First-principles data

Task: estimate the r2SCAN with semicore states result for an O atom (bonded to 1 In, 1 Ga and 1 Zn at 1.82 to 2.06 Å) in a-InGaZnO (In:Ga:Zn = 1:1:2) (defect-free, quenched sample 7) (remark: such values missed their lab check; a learned potential made the glass).
Answer: ¹⁷O quadrupole coupling C_Q (eQV_zz/h) 4.99 MHz

Task: estimate the DFT-r2SCAN result for an O atom (bonded to 4 Zn; 2.95 Å from the defect) at an O vacancy holding two H (charge +2; as one H on metal and a hydroxyl; the missing O was bonded to 4 Zn; nearest metals Zn at 1.9 Å, Zn at 2.0 Å, Zn at 2.4 Å, Zn at 2.7 Å and Zn at 3.5 Å) in a-Ga-Zn-O (cation ratio Ga:Zn = 1:5) (remark: such values missed their lab check; a learned potential made the glass; the sign means little, as η is near 1).
Answer: ¹⁷O quadrupole coupling C_Q (eQV_zz/h) -1.69 MHz and η_Q 0.97

Q: What does HSE06 on r2SCAN geometries give for an O atom (bonded to 3 Ga; 2.99 Å from the defect) (the higher in coupling of 2 such) at an O vacancy holding one H (charge +1; as H on metal; the missing O was bonded to 1 In and 2 Ga; nearest metals Ga at 2.0 Å, In at 2.1 Å, Ga at 3.0 Å, Ga at 3.1 Å and Ga at 3.6 Å) in a-In-Ga-O (cation ratio In:Ga = 1:5) (remark: such values missed their lab check; a learned potential made the glass)?
A: The ¹⁷O quadrupole coupling C_Q (eQV_zz/h) is 6.30 MHz.

Task: estimate the r2SCAN with semicore states result for an O atom (bonded to 3 In and 1 Zn at 1.97 to 2.31 Å) in a-InGaZnO (In:Ga:Zn = 4:1:1) (defect-free, quenched sample 5) (remark: such values missed their lab check; a learned potential made the glass).
Answer: ¹⁷O quadrupole coupling C_Q (eQV_zz/h) -0.91 MHz

Task: estimate the DFT-r2SCAN result for an O atom (bonded to 1 In, 1 Ga and 1 Zn; 2.95 Å from the defect) at an O vacancy holding one H (charge +1; as H on metal; the missing O was bonded to 2 In and 2 Ga; nearest metals Ga at 1.8 Å, Ga at 2.1 Å, In at 2.5 Å, In at 2.6 Å and In at 3.6 Å) in a-InGaZnO (In:Ga:Zn = 3:2:1) (remark: such values missed their lab check; a learned potential made the glass).
Answer: ¹⁷O quadrupole coupling C_Q (eQV_zz/h) 4.62 MHz and η_Q 0.78

Task: estimate the DFT-r2SCAN result for an O atom (bonded to 3 In and 1 Zn; to 2 In and 2 Zn without the defect; 1.91 Å from the defect) at an O vacancy holding one H (charge +1; as H on metal; the missing O was bonded to 1 In and 3 Zn; nearest metals Zn at 1.7 Å, In at 1.9 Å, Zn at 2.2 Å, Zn at 2.7 Å and In at 3.3 Å) in amorphous In-Zn oxide (In:Zn = 1:2) (remark: such values missed their lab check; a learned potential made the glass).
Answer: ¹⁷O quadrupole coupling C_Q (eQV_zz/h) 2.80 MHz and η_Q 0.77

Q: What does LAK on r2SCAN geometries give for an O atom (bonded to 2 In, 1 Ga and 1 Zn; 3.99 Å from the defect) at an O vacancy with one H 3.9 Å away (charge +1; as H on metal; the missing O was bonded to 1 In and 3 Zn; the metals nearest to the vacant site are Zn at 2.0 Å, Zn at 2.1 Å, Zn at 2.4 Å, In at 2.5 Å and In at 3.0 Å) in a-InGaZnO (In:Ga:Zn = 3:1:1) (remark: such values missed their lab check; a learned potential made the glass)?
A: The ¹⁷O quadrupole coupling C_Q (eQV_zz/h) is 2.09 MHz.

Task: estimate the HSE06 on r2SCAN geometries result for an O atom (bonded to 2 Ga and 1 Zn; 2.96 Å from the defect) at interstitial H (charge +1; as a hydroxyl; nearest metals Ga at 2.4 Å, Zn at 2.6 Å, Ga at 3.2 Å, Zn at 3.4 Å and Zn at 3.6 Å) in a-Ga-Zn-O (cation ratio Ga:Zn = 1:1) (remark: such values missed their lab check; a learned potential made the glass; includes a lasting rearrangement of the glass).
Answer: ¹⁷O quadrupole coupling C_Q (eQV_zz/h) 5.41 MHz

Q: What does HSE06 on r2SCAN geometries give for an O atom (bonded to 2 In and 1 Ga; 3.31 Å from the defect) at an O vacancy with one H 3.4 Å away (charge -1; as H on metal; the missing O was bonded to 3 In and 1 Ga; the metals nearest to the vacant site are In at 1.5 Å, In at 2.0 Å, Ga at 2.2 Å, In at 3.3 Å and Ga at 3.6 Å) in a-In-Ga-O (cation ratio In:Ga = 1:1) (remark: such values missed their lab check; a learned potential made the glass; metals trap two of the electrons, and in HSE06 such forms are almost never as stable as charge +1)?
A: The ¹⁷O quadrupole coupling C_Q (eQV_zz/h) is 5.06 MHz.

Q: What does LAK on r2SCAN geometries give for an O atom (bonded to 3 Ga; 3.73 Å from the defect) at interstitial H (charge +1; as a hydroxyl; nearest metals Ga at 2.4 Å, In at 2.6 Å, Ga at 2.7 Å, In at 2.7 Å and Ga at 2.8 Å) in a-In-Ga-O (cation ratio In:Ga = 2:1) (remark: such values missed their lab check; a learned potential made the glass)?
A: The ¹⁷O quadrupole coupling C_Q (eQV_zz/h) is 5.32 MHz.

Q: What does LAK on r2SCAN geometries give for an O atom (bonded to 1 In, 2 Ga and 1 Zn; 3.53 Å from the defect) at interstitial H (charge -1; as a hydroxyl; nearest metals Ga at 2.5 Å, In at 2.7 Å, In at 2.8 Å, In at 3.0 Å and Ga at 3.0 Å) in amorphous In-Ga-Zn oxide (In:Ga:Zn = 2:3:1) (remark: such values missed their lab check; a learned potential made the glass; it may ionize in a larger cell; metals trap two of the electrons, and in HSE06 such forms are almost never as stable as charge +1)?
A: The ¹⁷O quadrupole coupling C_Q (eQV_zz/h) is -3.25 MHz.

Task: estimate the LAK on r2SCAN geometries result for an O atom (bonded to 1 In and 2 Ga; 3.49 Å from the defect) at an O vacancy holding one H (charge +1; as H on metal; the missing O was bonded to 1 In and 2 Ga; nearest metals Ga at 1.8 Å, Ga at 1.9 Å, In at 2.4 Å, Ga at 3.2 Å and Ga at 3.5 Å) in a-InGaZnO (In:Ga:Zn = 1:4:1) (remark: such values missed their lab check; a learned potential made the glass; the sign means little, as η is near 1).
Answer: ¹⁷O quadrupole coupling C_Q (eQV_zz/h) -3.96 MHz

Task: estimate the r2SCAN with semicore states result for an O atom (bonded to 2 Ga and 1 Zn at 1.82 to 1.97 Å) in amorphous In-Ga-Zn oxide (In:Ga:Zn = 1:3:6) (defect-free, quenched sample 6) (remark: such values missed their lab check; a learned potential made the glass).
Answer: ¹⁷O quadrupole coupling C_Q (eQV_zz/h) 4.26 MHz

Task: estimate the DFT-r2SCAN result for an O atom (bonded to 3 Ga; 3.89 Å from the defect) at interstitial H (charge +1; as a hydroxyl; nearest metals Ga at 2.3 Å, Ga at 2.4 Å, Ga at 2.7 Å, Ga at 2.9 Å and Ga at 3.1 Å) in a-Ga-Zn-O (cation ratio Ga:Zn = 5:1) (remark: such values missed their lab check; a learned potential made the glass).
Answer: ¹⁷O quadrupole coupling C_Q (eQV_zz/h) 6.14 MHz and η_Q 0.36

Q: What does LAK on r2SCAN geometries give for an O atom (bonded to 3 Ga at 1.87 to 1.98 Å) in a-In-Ga-O (cation ratio In:Ga = 1:2) (defect-free, quenched sample 6) (remark: such values missed their lab check; a learned potential made the glass)?
A: The ¹⁷O quadrupole coupling C_Q (eQV_zz/h) is 4.87 MHz.

Q: What does r2SCAN with semicore states give for an O atom (bonded to 2 In, 1 Ga and 1 Zn at 1.87 to 2.43 Å) in a-InGaZnO (In:Ga:Zn = 2:1:3) (defect-free, quenched sample 6) (remark: such values missed their lab check; a learned potential made the glass)?
A: The ¹⁷O quadrupole coupling C_Q (eQV_zz/h) is -3.27 MHz.

Q: What does DFT-r2SCAN give for an O atom (bonded to 1 In and 2 Ga; 3.13 Å from the defect) at an O vacancy (charge +2; the missing O was bonded to 1 In, 1 Ga and 1 Zn; nearest metals Zn at 2.4 Å, Ga at 2.8 Å, In at 2.9 Å, Ga at 3.1 Å and Ga at 3.2 Å) in a-InGaZnO (In:Ga:Zn = 1:2:1) (remark: such values missed their lab check; a learned potential made the glass)?
A: The ¹⁷O quadrupole coupling C_Q (eQV_zz/h) is 6.37 MHz and the η_Q is 0.11.

Q: What does HSE06 on r2SCAN geometries give for an O atom (bonded to 1 In, 2 Ga and 1 Zn; 2.48 Å from the defect) at interstitial H (charge +1; as a hydroxyl; nearest metals Zn at 2.4 Å, Ga at 2.7 Å, Zn at 2.8 Å, Ga at 2.8 Å and Zn at 2.9 Å) in low-density a-InGaZnO4 (ρ = 5.53 g/cm³) (remark: such values missed their lab check; a learned potential made the glass)?
A: The ¹⁷O quadrupole coupling C_Q (eQV_zz/h) is -2.39 MHz.

Q: What does HSE06 on r2SCAN geometries give for an O atom (bonded to 4 In; 3.31 Å from the defect) at an O vacancy holding two H (charge +2; as one H on metal and a hydroxyl; the missing O was bonded to 3 In; nearest metals In at 2.0 Å, In at 2.1 Å, In at 2.3 Å, Zn at 3.4 Å and In at 3.6 Å) in amorphous In-Zn oxide (In:Zn = 5:1) (remark: such values missed their lab check; a learned potential made the glass)?
A: The ¹⁷O quadrupole coupling C_Q (eQV_zz/h) is 3.06 MHz.

Q: What does DFT-r2SCAN give for an O atom (bonded to 3 In and 1 Zn; 3.60 Å from the defect) at interstitial H (charge +1; as a hydroxyl; nearest metals Zn at 2.5 Å, In at 2.6 Å, In at 2.7 Å, In at 3.1 Å and Zn at 3.1 Å) in amorphous In-Zn oxide (In:Zn = 2:1) (remark: such values missed their lab check; a learned potential made the glass; includes a lasting rearrangement of the glass)?
A: The ¹⁷O quadrupole coupling C_Q (eQV_zz/h) is 2.41 MHz and the η_Q is 0.27.

Q: What does DFT-r2SCAN give for an O atom (bonded to 2 Ga and 1 Zn; 3.08 Å from the defect) at an O vacancy (charge +2; the missing O was bonded to 2 Ga and 1 Zn; nearest metals Ga at 2.3 Å, Ga at 2.5 Å, Ga at 2.6 Å, Zn at 3.1 Å and Ga at 3.4 Å) in a-Ga-Zn-O (cation ratio Ga:Zn = 2:1) (remark: such values missed their lab check; a learned potential made the glass)?
A: The ¹⁷O quadrupole coupling C_Q (eQV_zz/h) is -6.03 MHz and the η_Q is 0.70.

Task: estimate the DFT-r2SCAN result for an O atom (bonded to 1 In and 2 Zn; 2.76 Å from the defect) at interstitial H (charge +1; as a hydroxyl; nearest metals Zn at 2.3 Å, Zn at 2.3 Å, Zn at 2.6 Å, Zn at 2.9 Å and In at 3.0 Å) in a-In-Zn-O (cation ratio In:Zn = 1:1) (remark: such values missed their lab check; a learned potential made the glass).
Answer: ¹⁷O quadrupole coupling C_Q (eQV_zz/h) 4.91 MHz and η_Q 0.51

Q: What does r2SCAN with semicore states give for an O atom (bonded to 2 In and 1 Ga at 1.86 to 2.18 Å) in a-In-Ga-O (cation ratio In:Ga = 3:1) (defect-free, quenched sample 8) (remark: such values missed their lab check; a learned potential made the glass)?
A: The ¹⁷O quadrupole coupling C_Q (eQV_zz/h) is 4.02 MHz.

Task: estimate the HSE06 on r2SCAN geometries result for an O atom (bonded to 4 Zn; 3.17 Å from the defect) at an O vacancy holding one H (charge -1; as H on metal; the missing O was bonded to 2 In and 2 Zn; nearest metals Zn at 1.8 Å, In at 1.9 Å, In at 1.9 Å, Zn at 2.5 Å and Zn at 3.1 Å) in a-InGaZnO (In:Ga:Zn = 5:1:6) (remark: such values missed their lab check; a learned potential made the glass; the structure isn't a minimum in HSE06; metals trap two of the electrons, and in HSE06 such forms are almost never as stable as charge +1).
Answer: ¹⁷O quadrupole coupling C_Q (eQV_zz/h) -2.00 MHz